Simulation summary

| Formula | System | Method | Remark | ΔE_sol per Be, B4 BeO → m-HfO₂ [eV per Be] | Dopant-induced shift in the vacuum-level step ΔE_vac (dopant side minus far side) [eV] |
|---|---|---|---|---|---|
| free-standing (100) slab of polar orthorhombic (Pca21) HfO₂ with 6 cation layers | polar c axis, 1×2 surface cell (51 Å²), unpassivated, 1 Be_Hf + 1 V_O per cell, Be in the surface cation layer | r²SCAN+rVV10 | not checked against measurements; the doped film is only metastable | 0.283 | 0.04 |